Calculated properties

The reaction Hf(NMe2)4 → C8H23HfN4* + H* (by C-H scission; Hf(NMe2)4 = tetrakis(dimethylamido)hafnium) at a full inhibitor layer of butanoic acid (bound by nPrCOOH → C4H7O2* + ½ H2; 6.3 per nm²), less one molecule per cell, on bare Ru(0001) slab (1.57 nm² periodic slab model) was studied in r2SCAN+rVV10, where its transition-state Bader charge of the reacting Ru atom equals -0.02 e, its transition-state Bader charge of the reacting C atom equals 0.66 e and its transition-state Bader charge of the reacting H atom equals -0.21 e.